Calculated properties

monoclinic ZrO2, Ti–La defect pair (Ti_Zr–La_Zr), charge 0, spin 1/2, about C1 symmetry, nucleus: Zr with 7 O at 2.01 to 2.35 Å, 2.16 Å from the atom with the most spin
functional: r2SCAN on HSE06 geometries
remark: a lower, rearranged state exists; the isotropic part is numerically unsure by about 3 MHz; the isotropic part lacks core polarization; in a test radical the isotropic part was over 25% off the all-electron value
a_iso(⁹¹Zr): 7.45 MHz